Computed values

Formula, Symmetry, System, Theory, net spin moment [μB/atom]
FeCoNi2, P4/mmm, +1% biaxial strain in the (001) plane, GGA-PBEsol, 1.4